We ran r2SCAN + a Boltzmann size-effect model on Li2AuIn (F-43m) ((001) top surface, current in that plane and perpendicular to [110], single crystal with fully diffuse surfaces) (remark: not checked against measurements; its bulk resistivity comes from a calculation that missed its lab check) and found that its 295 K resistivity of a 5 nm-thick film is 19.0 micro-ohm cm, its 295 K resistivity of a 10 nm-thick film is 14.1 micro-ohm cm and its 295 K resistivity of a 20 nm-thick film is 11.4 micro-ohm cm.